Computed values

compound, case, method, remark, energy relative to the bulk monoclinic (P21/c) phase and free H2O at 0 K [meV per cation]
"m-ZrO2 (001) slab in vacuum (P21/c, 6 cation layers)", adsorbate density 2 H2O/27 Å² on each face, r²SCAN on r²SCAN+rVV10 geometries, not checked against measurements, -26.0
a free-standing (010) film of 6 cation layers cut from monoclinic (P21/c) HfO2, with 3 H2O taken up on each face per 26 Å² cell, PBEsol on r²SCAN+rVV10 geometries, not checked against measurements, -176.6
"m-Hf0.5Zr0.5O2 (111) slab in vacuum (P21/c, 2 cation layers)", "Hf planes alternating with Zr planes, H2O coverage: 4 per 49 Å² cell on each face", one-shot HSE06 on r²SCAN+rVV10 orbitals and geometries, not checked against measurements, -54.0